According to DFT-HSE06, a Tc dopant on an Al site (Tc_Al) in alpha-Al2O3 [#167] (charge -1, spin 1/2, about C3 symmetry, nucleus: Tc with 6 O at 2.07 to 2.10 Å, part of the defect and with the most spin) (remark: transition-metal guests' couplings missed their lab check; the orbital term is left out, and may be large) has an a_iso for technetium-99 of -334 MHz and a ⁹⁹Tc dipolar hyperfine constant b (A∥ = a + 2b) of 113 MHz.
According to DFT-HSE06, a Tc dopant on an Al site (Tc_Al) in 2H-AlN (charge -1, spin 5/2, about C3v symmetry, nucleus: Tc with 4 N at 2.14 to 2.15 Å, part of the defect and with the most spin) (remark: transition-metal guests' couplings missed their lab check; the orbital term is left out, and may be large) has an a_iso for technetium-99 of -250 MHz and a ⁹⁹Tc dipolar hyperfine constant b (A∥ = a + 2b) of 0.36 MHz.
According to DFT-HSE06, a Tc dopant on a Zr site (Tc_Zr) in monoclinic ZrO2 [#14] (charge +1, spin 1, about C1 symmetry, nucleus: Tc with 7 O at 1.92 to 2.17 Å, part of the defect and with the most spin) (remark: transition-metal guests' couplings missed their lab check; the orbital term is left out, and may be large) has an a_iso for technetium-99 of -333 MHz and a ⁹⁹Tc dipolar hyperfine constant b (A∥ = a + 2b) of 38.4 MHz.